Calculated properties

clean NiSi(010) with adsorbed SiCl₂, face indexed in Pnma with b the shortest axis, coverage 0.89 per nm², intact by r²SCAN+rVV10 (remark: the thin slab distorts; the surface is metastable, as it has a lower form; at best metastable, as a reacted form is lower in r2SCAN+rVV10) => shortest bond from adsorbate Cl to surface Ni 2.47 Å, shortest bond from adsorbate Si to surface Si 2.32 Å, largest change in Si-Cl bond length on adsorption 0.070 Å
HCl adsorption complex on clean Ni(111), coverage 1.20 per nm², intact by r²SCAN+rVV10 (remark: at best metastable, as a reacted form is lower in r2SCAN+rVV10) => shortest bond from adsorbate Cl to surface Ni 2.54 Å, largest change in Cl-H bond length on adsorption 0.015 Å